1. tetragonal BaPt2Bi2 in I4/mmm: r2SCAN+rVV10 reflectance (450 nm) 41 %, reflectance (550 nm) 48 %, reflectance (633 nm) 58 %, reflectance (650 nm) 59 %
2. SrMgAu2 in R-3m: r2SCAN reflectance (450 nm) 58 %, reflectance (550 nm) 57 %, reflectance (633 nm) 67 %, reflectance (650 nm) 68 %